Zn3AuMg2 [R-3m, no. 166] / BLYP / calculated E_gap: 0.00 eV
In7P2As4Sb [R3m, no. 160] / HSE06 / calculated E_gap: 0.00 eV